Calculated properties

SnSi6C (P3m1) was studied in PBEsol, where its formation enthalpy equals 0.40 eV/atom.

TaVNbRu (P4mm) was studied in r2SCAN (remark: without LO-TO splitting), where its highest Γ-point phonon frequency equals 281 cm^-1.

Within WC, Si5C3 (R3m) (-1% strain applied along the [0001] axis) is found to have an electronic density of states near the Fermi level (within about 0.2 eV) of 0.157 states/eV per atom.

Within HSE06, PdNiGaAl (P4mm) is found to have a calculated electronic band gap of 0.00 eV.

TiGeO4 (I-4m2) (under biaxial strain of +2.4% in the (001) plane, other dimensions fixed) was studied in PET-OMAD-S+D3(BJ) (machine-learned potential), where its elastic strain energy equals 16.90 meV per atom and its average in-plane stress (tensile positive) equals 9.694 GPa.

Within r2SCAN, InAl3P2Sb2 (Cm) is found to have a calculated density of 4.026 g/cm³, a mean NN distance of 2.469 Å, a length of lattice vector a of 13.77 Å, a unit-cell parameter b of 4.195 Å, a unit cell dimension c of 7.266 Å and a conventional unit cell angle β of 99.78 deg.

Within TASK, K2PbZnF6 (Fm-3m) is found to have a hole eff. mass (directional harmonic avg.) of 0.852 m₀.

Within PBEsol, CuPS3 (P4_2/mnm) is found to have a mean atomic volume of 20.4 A^3/atom.

BaAsH (R3m) was studied in r²SCAN-L, where its electron band mass equals 0.44 m₀.

MgZnTe2 (Pmc21) was studied in r2SCAN, where its mean atomic volume equals 31.2 A^3/atom.

SrMgZn2H7F (Amm2) was studied in mBEEF (remark: doubtful: it includes the strain energy of another functional's geometry), where its formation enthalpy equals -0.43 eV/atom.

In3AlP3Bi (Cm) was studied in HISS, where its calculated lowest direct bandgap equals 0.522 eV and its hole eff. mass (directional harmonic avg.) equals 0.138 m₀.

Within LDA, TaB (Cmcm) (+4.5% shear strain between [100] and [010]) is found to have an electronic density of states near the Fermi level (within about 0.2 eV) of 0.212 states/eV per atom and a mean magnitude of the group velocity on the Fermi surface of 6.513 10⁵ m/s.

L21 ScCu2Al was studied in optB88-vdW, where its mean atomic volume equals 15.0 A^3/atom.

In4Ga3P3As4 (R3m) (+1.5% strain applied along the [0001] axis) was studied in r2SCAN, where its lowest zone-centre optic mode frequency (negative when imaginary) equals 30.77 cm^-1.

Within vdW-DF-cx, H2Cd2O3 (P-3m1) (remark: without LO-TO splitting) is found to have a highest Γ-point phonon frequency of 3546 cm^-1.

TaNb2Co6Ga3 (Immm) was studied in r2SCAN, where its total magnetic moment per atom equals 0.50 Bohr magnetons per atom.

Within r2SCAN, LaScOTe2 (P4/nmm) is found to have a K_0 of 59 GPa.

InAlGa2S6 (Cm) was studied in HSE06, where its formation enthalpy equals -0.82 eV/atom.

Within PBEsol, zinc-blende CoN (under 9 GPa) is found to have a mean atomic volume of 9.0 A^3/atom.

NbRh (P4/mmm) was studied in RPA@r²SCAN, where its formation enthalpy equals -0.44 eV/atom.

Within LDA, MgLi2SiTe4 (I-42m) (-1% uniaxial strain along [100]) is found to have an elastic strain energy of 0.190 meV per atom and a uniaxial stress (+ tensile, − compressive) of -0.202 GPa.

Within PBEsol, Rb2VCl3F (Immm) (+0.8% strain applied along the [001] axis) (remark: not the ground state) is found to have a mean atomic volume of 24.4 A^3/atom.

InAl4P4Sb (R3m) (-1.5% strain applied along the [11-20] axis) was studied in r2SCAN, where its length of lattice vector a equals 4.028 Å, its unit cell dimension c equals 49.56 Å, its calculated density equals 3.385 g/cm³, its mean NN distance equals 2.400 Å, its smallest first-neighbour distance of phosphorus equals 2.355 Å and its longest P–X distance (X = first-shell neighbor) equals 2.508 Å.